amorphous In-Zn-O with In:Zn = 1:2, Zn atom (neighbours O at 1.95, 1.98 and 2.04 Å; H at 1.67 Å; nearest metal Zn at 2.71 Å; 1.67 Å from the defect) at an O vacancy holding one H (charge -1; as H on metal; the missing O was bonded to 4 Zn; nearest metals Zn at 1.6 Å, Zn at 1.6 Å, Zn at 1.8 Å, Zn at 2.1 Å and Zn at 3.3 Å); HSE06 on r2SCAN geometries (remark: such values missed their lab check; a learned potential made the glass; it may ionize in a larger cell; metals trap two of the electrons, and in HSE06 such forms are almost never as stable as charge +1); ⁶⁷Zn quadrupolar coupling constant C_Q: 22.0 MHz; EFG tensor asymmetry: 0.75
cubic yttrium(III) oxide (space group Ia-3), nickel-on-yttrium substitution, charge 0, spin 1/2, on the Y site with 6 O at a mean 2.28 Å, about Ci symmetry, nucleus: Y with 6 O at 2.24 to 2.33 Å, 3.96 Å from the atom with the most spin, mean of 2 alike; DD-PBE0 on HSE06 geometries; net spin within the atom's Voronoi cell: 0.000 electrons
bilayer of a-HfO2 on top of a-InGaZn4O7, O vacancy (charge +2; 2.7 Å into the amorphous InGaZn4O7 from the interface; nearest its centre are Zn at 2.0 Å, Zn at 2.1 Å and O at 2.4 Å) in a stack; PBEsol on HSE06 geometries (remark: atoms' shifts narrowly missed their lab check; one small model of the interface; includes a wider rearrangement of the stack); defect-induced initial-state O 1s core-level shift for one atom 3.4 Å from the defect center: 0.45 eV; defect-induced Zn 2p XPS binding energy shift in the initial-state approximation for the one atom of the lower-valued of 2 types located 3.5 Å from the center of the defect: 0.21 eV; initial-state ΔBE(Zn 2p) due to the defect (single atom, higher ΔBE of 2 site types 3.5 Å from defect center): 0.43 eV; defect-induced O 1s XPS binding energy shift in the initial-state approximation for the one atom of the lower-valued of 2 types located 3.5 Å from the center of the defect: 0.05 eV; initial-state ΔBE(O 1s) due to the defect (single atom, higher ΔBE of 2 site types 3.5 Å from defect center): 0.37 eV
amorphous In-Ga-Zn oxide (In:Ga:Zn = 1:4:1), In atom (bonded to 5 O; to 6 O without the defect; 3.15 Å from the defect) at interstitial H (charge +1; as a hydroxyl; nearest metals Ga at 2.4 Å, Ga at 2.4 Å, Zn at 2.4 Å, Ga at 2.8 Å and Zn at 3.1 Å); LAK on r2SCAN geometries (remark: such values missed their lab check, which had only other elements; a learned potential made the glass); indium-115 quadrupolar coupling C_Q: 202 MHz
an O vacancy with added H near the interface of amorphous La2O3 on amorphous SiO2, 2.4 Å into the amorphous La2O3 from interface 1; HSE06 (remark: one site in one model; a lower structure may be missing; the passivant doesn't stay bonded at the defect; an unsure charge correction; its depth differs with its charge; not checked against measurements); E_b (positive if bound) vs. interstitial H 5.5 Å into amorphous La2O3, E_F at the valence band maximum of amorphous La2O3: -0.03 eV
ClF3 on hydroxylated monoclinic HfO2(001) with 7.6 bridging OH per nm², molecular adsorption, coverage 0.95 nm⁻²; RPBE-D3//r2SCAN+rVV10 (remark: not checked against measurements; partly dissociated, with a bond stretched by over 18%; at best metastable, as a reacted form is lower in r2SCAN+rVV10); binding energy to the surface (negative if bound): -0.93 eV
the gas-phase dissociation Hf(OMe)3(OSiMe3) → Hf(OMe)3 + OSiMe3; r2SCAN-D4//ωB97X-D3(BJ) (remark: not checked against measurements); bond cleavage energy at 0 K: 5.74 eV
amorphous In-Ga-O with In:Ga = 3:1, H atom (neighbours In at 1.86 Å (which has 4 O), In at 2.14 Å (5 O); nearest O at 2.56 and 2.70 Å) at an O vacancy with one H 2.6 Å away (charge 0; as H on metal; the missing O was bonded to 2 In and 1 Ga; the metals nearest to the vacant site are Ga at 1.9 Å, In at 2.3 Å, In at 2.3 Å, Ga at 3.0 Å and In at 3.4 Å); LAK on r2SCAN geometries (remark: not checked against measurements; a learned potential made the glass; this form is never the stable one in HSE06); Fermi contact term of the ¹H hyperfine interaction: 85 MHz; smallest-magnitude principal value of the ¹H hyperfine tensor: 83.0 MHz; middle eigenvalue of the ¹H hyperfine matrix (ordered by magnitude): 83.6 MHz; principal ¹H hyperfine coupling constant of greatest magnitude: 88.2 MHz
amorphous Ga2O3, H atom (of a hydroxyl; nearest O at 0.979 and 1.84 Å; its O has Ga at 1.88 Å (which has 4 O), Ga at 1.93 Å (5 O)) at an O vacancy holding two H (charge +2; as one H on metal and a hydroxyl; the missing O was bonded to 3 Ga; nearest metals Ga at 1.9 Å, Ga at 2.3 Å, Ga at 2.5 Å, Ga at 2.7 Å and Ga at 2.9 Å); HSE06 on r2SCAN geometries (remark: such values missed their lab check, which had only other elements; a learned potential made the glass); ²H quadrupole coupling C_Q (eQV_zz/h): 0.249 MHz; EFG tensor asymmetry: 0.10
vacuum-separated Hf0.5Zr0.5O2 (101) slab containing 8 cation planes and constructed from the non-centrosymmetric orthorhombic structure (space group Pca2_1), polarization along c, alternating Hf and Zr planes, 1 O per 37 Å² cell on each surface replaced by 2 Cl each; r2SCAN+rVV10 (remark: not checked against measurements; it may have no barrier to the lower form; only metastable; the k-mesh can miss a band edge); electron affinity from the bulk CBM at the positive polar surface: 3.23 eV; electron affinity (EA) based on the bulk conduction band edge, on the face with negative polarisation charge: 5.03 eV
In-Ga-Zn oxide (amorphous, 1:1:2 metal atomic ratio), O atom (bonded to 3 In and 1 Zn; 3.49 Å from the defect) at an O vacancy (charge +2; the missing O was bonded to 1 In and 2 Ga; nearest metals Ga at 1.8 Å, In at 2.4 Å, Ga at 2.7 Å, Ga at 3.2 Å and In at 3.6 Å); r2SCAN (remark: such values missed their lab check; a learned potential made the glass); ¹⁷O quadrupole coupling constant (C_Q): 1.77 MHz; EFG tensor asymmetry: 0.31
adsorbate-free Si(100) with buckled Si-Si dimers in a p(2×2) arrangement, Cl atom (bonded to Ta; Cl-Ta 2.30 Å) of intact adsorbed TaCl5, 0.85 nm⁻² coverage; r2SCAN ΔSCF on r2SCAN+rVV10 geometries (remark: not checked against measurements; partly dissociated, with a bond stretched by over 18%; at best metastable, as a reacted form is lower; less sure, as electrons probably drifted into a level that the hole pulls down; a charge-transfer final state, so the main line may lie higher); Cl 2p3/2 core-electron binding-energy shift relative to molecular TaCl5 in the gas phase, Cl bound to Ta, mean over 5 atoms: -1.77 eV; chlorine 2p3/2 shift, final-state (screening) part, relative to Cl bonded to Ta in gaseous TaCl5, averaged over 5 such atoms: -1.97 eV
α-beryllia, carbon interstitial defect; DD-RSH-CAM (remark: a lower state may be missing; this method missed its lab check); maximum stable charge state: 4 e; lowest stable defect charge state: -2 e
rutile TiO2 with 1 Ti replaced by In and 1 by V in a supercell of 16 formula units, lowest-energy config. found, zero-stress cell, s.g. Cm, ideal-rutile axes a ≤ b, monodomain, const. strain, 0 K; r2SCAN+rVV10 with PBEsol's Born charges and ε∞ (remark: this method missed its lab check; the cell is polar, so this may be a frozen ferroelectric's response; undoped rutile TiO2 comes out much too soft); isotropic average of the static dielectric tensor: 183; static relative permittivity along the a axis: 150; b-axis static dielectric constant: 150; c-axis static κ: 248
monoclinic zirconium oxide (space group P2_1/c), defect pair of a lanthanum-on-zirconium substitution and a niobium-on-zirconium substitution, most favourable atomic arrangement for each defect charge; HSE06 (remark: the supercell may bias an open shell's anisotropy; not checked against measurements); gradient of formation energy against tensile biaxial strain, (001) plane, charge -1, p-type limit (E_F at VBM): -240 meV/%; strain derivative of the defect formation energy under uniaxial tension along [100], charge state -1, Fermi level at the VBM: -99 meV/%
aqueous reaction Si(CH3)2(OSiH3)(C(CH3)3) + HF → SiF(CH3)2(C(CH3)3) + SiH3(OH), 1 molar in pure water, molecules treated as undissociated, explicit solvent omitted; ωB97M-V/SMD//B3LYP-D4 (remark: checked against only a few measurements; the continuum hydrates HF too weakly); Gibbs free energy of reaction at 25 °C: -36.7 kJ/mol; electronic energy change of the reaction: -28.0 kJ/mol